Calculated properties

At the hybrid DFT (HSE06) level, Ga3AlP2As2 [Fmm2] (+1% (100) biaxial strain) shows a largest P–ligand distance in the first coordination shell of 2.403 Å and a relative change in the (100) interplanar spacing of -0.490 %.
According to DFT (LDA), SnSi6C3Ge4 [Imm2] (remark: doubtful: it includes the strain energy of another functional's geometry) has a ΔH_f of 0.3 eV per atom.
According to GLLB-SC, cyclododecasulfur (sulphur) (under 6 GPa pressure) has a calculated smallest direct gap of 2.746 eV.
According to DFT (r2SCAN), Hf2Co [I4/mcm] (cell parameters taken from Ta2Co) has an average DOS within approximately ±0.2 eV of the Fermi level of 1.154 states/eV per atom, a Hill shear modulus of 21.94 GPa, a VRH Young's modulus of 63.72 GPa, a C11 of 274.9 GPa, a C12 of 252.3 GPa and a C13 of 177.7 GPa.
According to DFT (r2SCAN), Al3CoNi [P3m1] has an incompressibility of 149 GPa.
At the DFT (PBEsol) level, scandium antimonide (ScSb) [P213] shows a polycrystalline longitudinal sound velocity of 4.608 km s⁻¹, a polycrystalline transverse sound velocity of 2.552 km s⁻¹ and a Θ_D (elastic) of 298.6 K.
At the rev-vdW-DF2 level, alpha-GeSe [Pnma] (+3% biaxial strain in the (001) plane) shows a strain energy per atom of 4.376 meV per atom and a mean biaxial stress (tension positive) of 0.995 GPa.
According to SevenNet-l3i5+D3(BJ) (machine-learned potential), C12Cl8N4S2 [C2/m] (remark: doubtful: it relaxed to a cell whose proportions differ from the given one's by over 8%) has a ΔH_f of 0.2 eV per atom.
At the SevenNet-l3i5 (machine-learned potential) level, Mg2HgZn2Se5 [R3m] shows a C44 of 15.05 GPa, a Hill-averaged Poisson ratio of 0.334, a polycrystalline longitudinal sound velocity of 3.791 km s⁻¹, a polycrystalline transverse sound velocity of 1.892 km s⁻¹ and a Θ_D (elastic) of 212.2 K.
According to B1WC, CuGaSiSe4 [Aem2] (remark: doubtful: it includes the strain energy of another functional's geometry) has a total-energy difference E − E(ordered I-4) of 44.67 meV per atom.
At the rVV10 level, SbS3 [P-1] (on the lattice of VS3) shows an average DOS within approximately ±0.4 eV of the Fermi level of 0.306 states/eV per atom.
According to DFT (LDA), LuAuO2 [R-3m] has a hole effective mass (harmonic mean over directions) of 0.425 mₑ.
At the mBEEF level, LaAgS [P4/nmm] shows a mean atomic volume of 29 Å³/atom.
At the rev-vdW-DF2 level, CdPbF6 [R-3] (remark: doubtful) shows a hole effective mass (harmonic mean over directions) of 7.508 mₑ.
At the MACE-MPA-0 (machine-learned potential) level, FeNi6Ge [P4/mmm] (remark: without LO-TO splitting) shows a highest-frequency Γ mode without LO–TO splitting of 266 cm-1.
At the PET-MAD-S 1.6 (machine-learned potential) level, RbTaP2O8 [C2/m] (+0.5% uniaxial deformation along [001]) shows a strain energy per atom of 0.037 meV per atom and a uniaxial stress (tension positive) of 0.150 GPa.